Relaxed structures from a DFT study of these cases:
- an O vacancy with added 2 H near the interface of amorphous ZrO2 on amorphous Al2O3
- an O vacancy near the interface of amorphous ZrO2 on amorphous Al2O3

They can include metastable forms and reference structures, such as a clean host or a free molecule. Learned potentials proposed many of the starting structures, and made any amorphous part.

A periodic cell (Al52H2O157Zr40, charge +2), relaxed in r2SCAN:
251
Lattice="11 0 0 0 11 0 0 0 23.5601" pbc="T T T"
O 0.686 4.496 0.13
Al 3.275 7.122 0.09
Zr 0.008 6.544 0.157
Zr 4.603 2.226 0.405
Zr 1.098 9.448 0.356
O 9.593 3.084 0.515
O 7.041 7.231 0.516
O 2.304 0.127 0.577
O 3.717 5.396 0.557
Zr 8.114 1.775 0.816
O 10.063 8.27 1.036
Zr 8.01 8.89 1.058
Zr 4.46 9.967 1.06
O 1.628 7.547 1.306
O 4.352 7.758 1.436
O 8.574 10.917 1.44
O 7.439 4.967 1.57
O 0.832 1.914 1.657
Zr 5.361 5.764 1.847
O 6.292 9.794 1.776
O 4.329 1.039 1.984
O 4.994 3.637 1.993
Zr -0.001 3.774 2.129
O 10.204 5.844 2.11
O 0.733 9.819 2.372
O 6.971 1.591 2.612
Zr 2.065 0.561 2.754
O 3.324 9.832 2.768
O 1.648 4.305 2.993
Zr 10.654 8.058 3.021
O 8.494 8.922 3.116
Zr 2.989 7.893 3.285
Zr 8.316 5.339 3.354
O 3.959 6.115 3.376
O 6.661 6.686 3.363
Zr 7.442 10.753 3.436
Zr 5.183 2.332 3.557
O 9.51 3.585 3.567
O 1.25 7.072 3.923
O 3.323 1.506 4.13
O 9.067 0.727 4.238
O 6.971 3.91 4.19
O 9.403 6.958 4.381
O 0.969 0.728 4.458
Zr 2.683 4.918 4.539
O 6.038 9.566 4.469
O 4.416 3.842 4.678
Zr 7.461 7.923 4.867
O 10.913 8.963 4.946
Zr 8.38 2.51 5.011
O 6.469 1.462 5.189
O 3.439 8.269 5.305
Zr 10.425 10.808 5.516
O 1.776 3.337 5.569
O 7.531 5.978 5.692
O 8.482 9.64 5.653
Zr 5.869 4.701 5.92
Zr 2.348 1.382 5.957
Zr 10.911 7.125 6.007
O 1.584 5.854 6.074
Zr 4.811 9.466 6.154
O 10.098 2.037 6.292
O 10.154 5.164 6.253
O 4.155 0.427 6.396
O 4.179 5.84 6.358
O 7.68 3.458 6.703
O 6.506 8.316 6.674
O 1.319 10.831 6.761
Zr 0.676 4.058 7.093
O 4.871 3.276 7.184
Zr 5.837 1.469 7.364
Zr 2.939 6.943 7.423
O 1.116 8.076 7.393
Zr 8.484 5.261 7.53
O 7.844 0.805 7.605
Zr 7.852 9.679 7.582
O 9.958 10.452 7.583
O 9.377 7.329 7.665
O 1.61 2.319 7.901
O 6.424 5.361 7.931
O 5.87 10.386 7.948
O 3.78 8.733 7.991
Zr 9.594 1.612 8.249
O 10.008 3.739 8.424
O 1.45 5.501 8.437
Zr 0.773 9.848 8.432
Zr 5.117 4.298 8.98
O 4.171 1.107 9.087
O 6.282 2.518 9.152
O 4.007 6.126 9.353
O 0.046 0.74 9.531
O 8.439 9.305 9.533
Zr 4.349 10.074 9.506
O 8.598 5.586 9.562
O 3.229 3.664 9.702
O 2.246 10.495 9.729
Zr 2.196 1.774 9.803
Zr 9.475 7.433 9.897
O 8.971 2.152 10.129
O 0.148 8.662 10.058
Zr 2.047 5.289 10.248
O 5.786 8.46 10.182
O 0.851 3.647 10.612
Zr 9.599 4.052 10.602
O 2.299 7.263 10.693
O 5.817 10.91 10.814
Zr 5.452 1.853 10.858
O 5.545 4.078 11.043
Zr 4.426 7.33 11.03
O 10.663 6.041 11.082
Zr 7.331 9.62 11.232
O 3.659 9.185 11.393
Zr 10.191 0.871 11.47
O 3.594 1.693 11.473
O 8.334 7.731 11.55
Zr 1.55 8.976 11.649
O 1.245 1.417 11.803
O 8.21 0.373 11.95
O 8.266 4.421 12.133
O 10.191 2.768 12.276
O 10.906 10.085 12.32
Al 0.901 3.193 12.377
Al 6.592 4.122 12.403
H 3.296 5.975 12.414
O 5.946 6.602 12.43
O 6.395 2.302 12.822
Al 2.702 1.235 12.945
Al 10.81 6.276 12.858
O 1.127 7.486 13.125
O 0.782 4.826 13.191
H 5.42 6.25 13.206
Al 7.56 7.299 13.15
O 7.064 9.088 13.196
O 2.097 10.468 13.409
Al 8.134 1.381 13.493
O 2.221 2.906 13.568
O 9.146 6.3 13.668
O 4.233 0.673 13.799
O 9.82 0.777 13.852
Al 2.692 6.679 13.887
O 6.663 4.661 14.076
O 3.559 8.232 14.137
Al 0.299 10.689 14.081
Al 8.466 4.613 14.204
Al 5.582 1.621 14.336
O 8.63 2.853 14.441
Al 3.588 10.053 14.437
O 6.979 0.545 14.604
O 4.463 5.937 14.571
Al 6.873 9.777 14.82
Al 1.544 4.087 14.862
O 6.803 7.3 14.927
O 0.847 1.208 15.089
Al 10.216 2.145 15.094
Al 4.941 7.617 15.205
Al 5.432 4.679 15.337
O 2.013 5.817 15.3
O 5.207 9.52 15.398
O 10.799 9.659 15.416
O 5.203 2.889 15.518
O 10.813 3.876 15.45
O 8.203 9.234 15.84
O 8.432 5.225 15.984
O 3.048 10.79 15.956
Al 8.193 7.372 16.127
O 2.37 3.186 16.194
Al 2.17 1.329 16.252
O 9.967 7.109 16.391
O 9.607 1.244 16.494
Al 10.226 5.208 16.628
Al 9.322 10.441 16.569
Al 0.054 8.473 16.703
O 4.342 7.376 16.844
Al 2.238 6.248 17.046
O 5.845 4.916 17.076
Al 4.331 10.336 17.195
O 5.274 0.774 17.346
Al 5.481 2.444 17.299
O 1.626 7.927 17.348
O 7.226 2.864 17.51
Al 7.642 4.663 17.518
O 0.691 5.512 17.555
O 7.349 7.177 17.695
Al 8.482 1.671 17.756
O 10.34 9.706 17.832
O 8.013 10.987 17.825
O 2.461 1.533 17.955
Al 2.52 3.376 17.989
Al 5.608 7.647 18.025
O 9.551 4.367 18.107
O 3.179 5.183 18.104
O 5.544 9.38 18.193
O 2.972 10.076 18.405
O 4.391 3.165 18.58
Al 4.893 4.985 18.659
Al 2.127 8.663 18.891
Al 6.911 10.218 18.923
O 1.133 3.545 19.139
Al 0.117 5.05 19.238
O 9.088 2.062 19.332
O 7.584 5.109 19.26
O 5.303 6.596 19.378
Al 10.672 10.376 19.44
Al 2.652 0.5 19.471
Al 7.994 6.939 19.477
O 9.728 6.828 19.661
O 7.651 8.816 19.721
O 0.827 0.632 19.757
Al 8.781 3.833 19.79
O 0.667 8.983 19.847
O 1.11 6.232 20.179
O 3.036 7.91 20.17
O 6.668 0.418 20.277
Al 0.958 2.309 20.395
O 2.715 2.002 20.481
O 5.316 4.428 20.457
Al 3.946 3.209 20.594
Al 10.994 7.546 20.603
O 9.413 10.78 20.576
Al 8.228 1.275 20.727
O 10.228 4.234 20.739
O 3.71 10.625 20.778
Al 2.673 6.303 21.018
O 7.813 3.042 21.083
Al 5.684 6.074 21.195
O 7.253 6.926 21.21
Al 5.245 0.267 21.45
O 2.955 4.521 21.357
Al 7.218 8.668 21.425
Al 3.935 8.867 21.396
O 5.031 2.214 21.61
O 5.636 9.348 21.697
Al 6.345 3.452 21.861
O 4.294 6.947 21.955
O 0.4 2.397 22.098
O 0.048 8.068 22.307
Al 9.492 10.611 22.325
O 8.421 0.989 22.501
Al 10.303 3.84 22.544
O 6.317 5.056 22.622
O 8.371 9.274 22.607
O 1.924 6.348 22.676
O 9.38 5.497 22.936
Al 2.456 4.534 23.123
O 3.083 8.91 23.056
O 0.031 10.95 23.072
O 5.08 0.325 23.232
O 2.72 2.758 23.437
Al 1.234 1.51 23.48
O 6.554 2.684 23.517
Al 7.71 5.706 23.493

A periodic cell (Al52H2O157Zr40, charge +2), relaxed in r2SCAN:
251
Lattice="11 0 0 0 11 0 0 0 23.5601" pbc="T T T"
O 0.71 4.507 0.108
Zr 0.021 6.537 0.18
Zr 1.119 9.466 0.305
Zr 4.61 2.233 0.423
O 2.317 0.138 0.513
O 9.602 3.082 0.509
O 3.842 5.36 0.501
O 6.968 7.183 0.523
Zr 8.101 1.789 0.795
O 9.898 8.174 1.004
Zr 7.935 8.863 1.026
Zr 4.421 9.993 1.038
O 4.316 7.731 1.441
O 8.514 10.914 1.398
O 1.383 7.629 1.455
O 0.839 1.914 1.631
O 7.447 4.935 1.573
O 6.232 9.773 1.777
Zr 5.398 5.733 1.9
O 4.311 1.022 1.99
O 4.993 3.626 2.041
Zr 10.987 3.769 2.14
O 10.188 5.753 2.088
O 0.592 9.943 2.265
O 6.945 1.609 2.587
Zr 2.02 0.578 2.745
O 3.2 9.806 2.684
Zr 10.639 8.16 2.927
O 1.657 4.293 2.984
O 8.48 8.953 3.095
Zr 2.965 7.855 3.239
Zr 8.35 5.335 3.352
O 3.95 6.083 3.385
O 6.69 6.674 3.365
Zr 7.417 10.765 3.382
Zr 5.173 2.321 3.598
O 9.53 3.576 3.618
O 1.197 7.036 3.95
O 3.273 1.566 4.107
O 6.984 3.933 4.219
O 9.016 0.696 4.283
O 9.44 6.97 4.335
O 0.967 0.714 4.484
Zr 2.701 4.853 4.545
O 6.083 9.595 4.472
O 4.436 3.84 4.747
O 10.977 9.037 4.845
Zr 7.491 7.933 4.87
Zr 8.348 2.513 5.057
O 6.454 1.502 5.2
O 3.427 8.32 5.159
Zr 10.392 10.811 5.54
O 1.719 3.321 5.575
O 7.547 6.002 5.741
O 8.553 9.529 5.737
Zr 0.12 7.138 5.772
Zr 2.351 1.375 5.968
Zr 5.893 4.712 5.989
O 1.693 5.822 6.098
Zr 4.79 9.413 6.124
O 4.188 0.386 6.278
O 10.088 2.025 6.321
O 10.21 5.405 6.447
O 4.237 5.882 6.492
O 6.456 8.279 6.633
O 7.741 3.519 6.731
O 1.354 10.814 6.804
Zr 0.668 4.064 7.142
O 4.909 3.217 7.213
Zr 5.795 1.357 7.401
O 1.027 8.009 7.412
O 7.814 0.768 7.601
Zr 8.465 5.345 7.606
Zr 2.919 6.853 7.598
O 9.963 10.449 7.601
Zr 7.857 9.518 7.654
O 1.617 2.34 7.906
O 8.911 7.535 7.929
O 6.414 5.301 8.022
O 3.734 8.693 7.971
O 5.842 10.307 7.962
Zr 9.537 1.594 8.265
O 9.987 3.75 8.444
Zr 0.744 9.839 8.43
O 1.57 5.367 8.492
O 3.954 0.935 8.87
Zr 5.13 4.163 9.027
O 6.176 2.362 9.266
O 0.063 0.747 9.53
O 4.078 6.041 9.498
Zr 4.33 10.019 9.503
O 8.56 5.586 9.652
O 8.492 9.53 9.656
Zr 2.23 1.704 9.766
O 3.237 3.598 9.774
H 1.152 7.506 9.86
O 2.195 10.357 9.882
Zr 9.37 7.501 9.974
O 5.941 8.454 10.082
O 0.071 8.67 10.076
O 8.975 2.155 10.158
O 2.071 7.327 10.165
Zr 2.121 5.197 10.366
O 0.838 3.653 10.611
Zr 9.606 4.075 10.627
O 5.749 10.899 10.792
Zr 4.783 7.237 11.015
O 5.566 4.068 11.11
O 10.65 6.056 11.075
Zr 5.63 1.873 11.159
Zr 7.334 9.732 11.28
O 3.699 1.607 11.44
O 3.717 8.907 11.369
Zr 10.191 0.904 11.483
Zr 1.587 9.049 11.633
O 8.426 7.91 11.669
O 1.293 1.429 11.795
O 8.186 0.45 11.991
O 8.273 4.433 12.175
H 3.233 6.059 12.2
O 6.246 6.526 12.242
O 10.221 2.783 12.306
Al 6.565 4.76 12.329
O 10.957 10.118 12.312
Al 0.934 3.179 12.372
Al 10.822 6.283 12.841
Al 2.765 1.243 12.923
O 6.457 2.187 12.985
O 1.198 7.468 12.993
O 0.849 4.843 13.142
Al 7.588 7.372 13.187
O 6.95 9.123 13.221
O 2.15 10.455 13.367
O 2.287 2.927 13.537
Al 8.111 1.406 13.573
O 9.169 6.32 13.679
O 4.265 0.657 13.825
O 9.827 0.776 13.854
Al 2.729 6.666 13.856
O 6.652 4.654 14.089
O 3.57 8.224 14.14
Al 0.324 10.708 14.074
Al 8.443 4.588 14.183
Al 5.611 1.572 14.445
Al 3.61 10.036 14.448
O 8.663 2.857 14.501
O 4.377 5.886 14.553
O 7.028 0.518 14.75
Al 1.575 4.11 14.842
O 6.796 7.301 14.92
Al 6.861 9.755 14.877
O 0.889 1.226 15.039
Al 10.25 2.156 15.089
Al 4.937 7.557 15.166
Al 5.393 4.655 15.306
O 1.961 5.863 15.274
O 10.854 3.889 15.429
O 5.192 9.508 15.446
O 10.837 9.66 15.397
O 5.188 2.866 15.569
O 8.238 9.196 15.828
O 8.446 5.243 15.973
O 3.046 10.795 15.951
Al 8.219 7.329 16.105
Al 2.189 1.345 16.23
O 2.385 3.203 16.175
O 9.994 7.107 16.383
O 9.67 1.244 16.498
Al 9.331 10.442 16.549
Al 10.25 5.212 16.614
Al 0.067 8.478 16.695
O 4.339 7.339 16.817
Al 2.251 6.267 17.023
O 5.843 4.919 17.052
Al 4.333 10.319 17.185
Al 5.49 2.432 17.331
O 1.637 7.941 17.349
O 5.283 0.755 17.39
O 7.238 2.868 17.523
Al 7.637 4.678 17.501
O 0.704 5.53 17.562
Al 8.515 1.684 17.731
O 7.363 7.164 17.672
O 8.016 0.004 17.778
O 10.348 9.71 17.818
O 2.448 1.547 17.937
Al 2.511 3.391 17.975
Al 5.617 7.627 17.983
O 9.56 4.37 18.09
O 3.173 5.187 18.088
O 5.537 9.355 18.183
O 2.974 10.084 18.404
O 4.377 3.165 18.571
Al 4.883 4.983 18.627
Al 2.123 8.675 18.891
Al 6.896 10.244 18.869
O 1.13 3.561 19.132
Al 0.114 5.071 19.239
O 9.125 2.051 19.313
O 7.598 5.123 19.25
O 5.304 6.59 19.342
Al 8.024 6.961 19.439
Al 10.666 10.382 19.43
Al 2.645 0.52 19.453
O 9.757 6.833 19.645
O 0.823 0.638 19.744
O 7.681 8.854 19.658
Al 8.785 3.828 19.764
O 0.664 8.991 19.851
O 6.67 0.426 20.246
O 1.102 6.225 20.238
O 3.028 7.918 20.176
Al 0.941 2.319 20.377
O 5.307 4.426 20.425
O 2.701 2.018 20.47
Al 3.934 3.222 20.586
Al 10.998 7.558 20.62
O 9.414 10.777 20.578
Al 8.236 1.271 20.697
O 10.221 4.23 20.732
O 3.706 10.652 20.769
O 7.796 3.022 21.028
Al 2.679 6.311 21.027
Al 5.753 6.064 21.12
O 7.277 6.975 21.15
Al 5.252 0.295 21.433
O 2.954 4.539 21.365
Al 7.227 8.711 21.353
Al 3.949 8.908 21.351
O 5.024 2.219 21.595
O 5.644 9.376 21.653
Al 6.347 3.447 21.825
O 4.371 6.944 21.894
O 0.404 2.402 22.088
O 0.086 8.078 22.327
Al 9.47 10.618 22.331
O 8.409 1.007 22.481
Al 10.315 3.851 22.537
O 6.399 5.058 22.533
O 8.338 9.283 22.59
O 2.013 6.398 22.753
O 9.39 5.502 22.933
O 3.139 8.888 23.044
Al 2.488 4.544 23.134
O 0.021 10.946 23.054
O 5.094 0.34 23.224
O 2.736 2.769 23.441
Al 1.248 1.525 23.456
O 6.543 2.712 23.502
Al 7.722 5.687 23.501
Al 3.518 7.083 23.517

A periodic cell (Al52H2O157Zr40, charge +4), relaxed in r2SCAN:
251
Lattice="11 0 0 0 11 0 0 0 23.5601" pbc="T T T"
O 0.691 4.525 0.111
Zr -0.001 6.551 0.177
Zr 1.099 9.477 0.286
Zr 4.587 2.25 0.414
O 2.304 0.143 0.532
O 9.585 3.101 0.515
O 3.824 5.378 0.5
O 6.928 7.188 0.553
Zr 8.083 1.807 0.789
O 9.857 8.184 0.991
Zr 7.899 8.882 0.995
Zr 4.389 10.011 1.053
O 8.49 10.925 1.408
O 1.355 7.656 1.454
O 4.272 7.752 1.456
O 0.822 1.917 1.633
O 7.428 4.939 1.554
O 6.204 9.79 1.778
Zr 5.38 5.748 1.888
O 4.282 1.035 1.993
O 4.977 3.637 2.042
Zr 10.977 3.769 2.123
O 10.164 5.756 2.079
O 0.572 9.967 2.262
O 6.939 1.617 2.598
Zr 2.005 0.585 2.745
O 3.197 9.812 2.755
Zr 10.608 8.209 2.902
O 1.66 4.292 2.957
O 8.441 8.957 3.088
Zr 8.352 5.341 3.3
Zr 2.936 7.861 3.258
O 3.926 6.1 3.387
O 6.665 6.653 3.385
Zr 7.407 10.764 3.368
Zr 5.166 2.309 3.572
O 9.527 3.584 3.608
O 1.147 7.097 3.927
O 3.27 1.56 4.12
O 7.002 3.948 4.218
O 9.001 0.71 4.288
O 9.388 6.981 4.324
O 0.967 0.722 4.506
Zr 2.711 4.814 4.51
O 6.038 9.589 4.466
O 4.45 3.82 4.726
O 10.921 9.06 4.833
Zr 7.448 7.93 4.859
Zr 8.351 2.532 5.044
O 6.452 1.518 5.225
O 3.397 8.213 5.302
Zr 10.385 10.829 5.519
O 1.708 3.315 5.576
Zr 0.041 7.136 5.727
O 8.512 9.548 5.736
O 7.489 6.038 5.804
Zr 2.366 1.395 5.968
Zr 5.901 4.679 5.958
O 1.626 5.807 6.004
Zr 4.789 9.441 6.124
O 4.204 0.409 6.314
O 10.082 2.072 6.317
O 10.141 5.385 6.413
O 4.205 5.796 6.434
O 7.681 3.526 6.742
O 6.434 8.308 6.654
O 1.42 10.823 6.832
Zr 0.614 4.081 7.09
O 4.867 3.195 7.195
Zr 2.905 6.927 7.346
O 0.991 8.048 7.311
Zr 5.827 1.376 7.375
O 7.839 0.76 7.63
Zr 8.418 5.355 7.607
Zr 7.88 9.519 7.646
O 10.004 10.445 7.58
O 1.567 2.369 7.926
O 8.952 7.557 7.916
O 3.663 8.744 7.972
O 5.842 10.326 7.994
O 6.352 5.322 8.078
Zr 9.573 1.586 8.254
O 9.96 3.758 8.435
O 1.416 5.554 8.426
Zr 0.789 9.815 8.389
O 3.987 0.97 8.962
Zr 5.027 4.168 8.97
O 6.159 2.425 9.264
O 3.818 6.171 9.376
O 0.065 0.725 9.549
Zr 4.326 10.005 9.482
O 8.592 5.637 9.645
O 3.123 3.689 9.723
O 8.609 9.531 9.67
Zr 2.183 1.714 9.773
Zr 9.478 7.501 9.929
O 2.208 10.419 9.924
O 8.965 2.149 10.133
O 0.365 8.479 10.069
O 5.958 8.457 10.091
Zr 1.968 5.243 10.238
O 0.817 3.633 10.6
Zr 9.588 4.065 10.584
Zr 4.837 7.103 10.884
O 5.66 10.836 10.922
O 10.74 6.007 11.022
Zr 5.562 1.833 11.086
O 5.452 4.178 11.075
O 3.497 8.545 11.132
Zr 7.365 9.71 11.247
O 3.637 1.737 11.449
Zr 10.153 0.939 11.472
O 8.44 7.847 11.601
Zr 1.502 9.186 11.618
O 1.249 1.447 11.838
O 8.152 0.469 11.969
O 8.279 4.438 12.137
O 3.182 5.925 12.183
O 10.183 2.809 12.283
Al 6.579 4.641 12.306
O 6.199 6.449 12.325
O 10.878 10.137 12.316
Al 0.893 3.223 12.382
H 3.552 5.057 12.422
Al 10.756 6.28 12.794
Al 2.729 1.314 12.938
O 6.42 2.273 12.907
O 1.088 7.524 12.916
Al 7.599 7.348 13.15
O 0.74 4.863 13.199
O 7.037 9.108 13.18
O 2.138 10.482 13.37
Al 8.108 1.444 13.537
O 2.289 3.022 13.515
H 5.144 5.955 13.719
O 9.138 6.318 13.653
O 4.24 0.708 13.79
O 9.815 0.812 13.849
Al 2.524 6.804 13.752
O 6.663 4.602 14.091
O 3.539 8.22 14.115
Al 0.296 10.745 14.082
Al 8.462 4.606 14.201
Al 5.605 1.611 14.377
Al 3.614 10.08 14.445
O 8.655 2.874 14.492
O 4.567 5.866 14.511
O 7.001 0.548 14.674
Al 1.557 4.153 14.85
Al 6.889 9.779 14.816
O 6.791 7.322 14.901
O 0.903 1.264 15.01
Al 10.241 2.183 15.097
O 2.089 5.89 15.221
Al 4.944 7.669 15.174
O 5.207 9.521 15.328
Al 5.521 4.567 15.411
O 10.844 9.686 15.399
O 10.843 3.91 15.453
O 5.226 2.802 15.633
O 8.226 9.235 15.822
O 8.437 5.256 15.972
O 3.108 10.867 15.96
Al 8.205 7.37 16.103
Al 2.181 1.392 16.231
O 2.39 3.236 16.163
O 9.983 7.135 16.358
O 9.692 1.268 16.508
Al 10.249 5.253 16.614
Al 9.313 10.47 16.573
Al 0.06 8.503 16.701
O 4.31 7.289 16.765
Al 2.312 6.314 17.007
O 5.866 4.937 17.098
O 1.643 7.974 17.34
Al 4.253 10.394 17.294
Al 5.532 2.39 17.422
O 7.262 2.899 17.546
Al 7.668 4.726 17.546
O 0.736 5.569 17.511
O 5.361 0.706 17.634
O 7.341 7.16 17.653
O 8.009 0.053 17.773
Al 8.55 1.722 17.752
O 10.334 9.724 17.822
O 2.479 1.573 17.932
Al 2.526 3.42 17.97
Al 5.586 7.606 17.964
O 9.569 4.439 18.105
O 3.189 5.198 18.078
O 5.456 9.325 18.114
O 2.889 10.126 18.429
O 4.387 3.172 18.581
Al 4.884 4.978 18.665
Al 6.763 10.35 18.788
Al 2.078 8.693 18.912
O 1.126 3.589 19.096
Al 0.135 5.098 19.205
O 9.137 2.096 19.337
O 7.598 5.16 19.287
O 5.282 6.601 19.339
Al 7.988 7.028 19.44
Al 10.638 10.414 19.433
Al 2.592 0.563 19.487
O 9.717 6.916 19.64
O 7.566 8.922 19.591
O 0.775 0.697 19.722
Al 8.787 3.871 19.801
O 0.639 9.033 19.873
O 1.084 6.274 20.208
O 3.014 7.947 20.174
O 6.638 0.467 20.254
Al 0.886 2.378 20.373
O 5.281 4.448 20.443
O 2.653 2.062 20.482
Al 3.899 3.247 20.618
Al 10.965 7.592 20.624
O 9.381 10.793 20.574
Al 8.214 1.292 20.699
O 10.253 4.251 20.728
O 3.671 10.69 20.773
O 7.791 3.051 21.047
Al 2.654 6.343 21.028
Al 5.737 6.103 21.127
O 7.245 7.046 21.146
Al 7.188 8.791 21.302
Al 5.223 0.323 21.443
O 2.918 4.57 21.365
Al 3.92 8.94 21.357
O 4.994 2.248 21.617
O 5.605 9.419 21.661
Al 6.33 3.473 21.831
O 4.345 6.971 21.897
O 0.374 2.417 22.096
O 0.07 8.102 22.333
Al 9.453 10.637 22.326
O 8.394 1.026 22.486
Al 10.301 3.867 22.542
O 6.388 5.091 22.525
O 8.303 9.312 22.571
O 1.986 6.42 22.754
O 9.372 5.519 22.922
O 3.112 8.91 23.049
O 0.007 10.965 23.048
Al 2.464 4.564 23.135
O 5.065 0.358 23.237
O 2.712 2.786 23.438
Al 1.228 1.534 23.452
O 6.524 2.735 23.509
Al 7.706 5.713 23.492
Al 3.492 7.104 23.519
